DFT (PBEsol) predicts that Ta at the Σ5 (001) twist grain boundary in bcc Mo (one solute atom per 0.99 nm²) (remark: the same calculation in r2SCAN missed its lab check) has an E_seg at the most favorable segregation site, relative to a substitutional site in bulk Mo (negative if bound) of -0.04 eV.
RPBE predicts that Cu segregated to the coincidence interface between Mo(001) and TiN(001) (one solute atom per 0.79 nm², with TiN strained -0.7% and -0.7% to fit a 8:9 surface-cell match at 45° rotation) (remark: not checked against measurements; an idealized interface, with no sites tried inside the TiN) has an E_seg at the most favorable segregation site, relative to a substitutional site in bulk Mo (negative if bound) of -2.07 eV.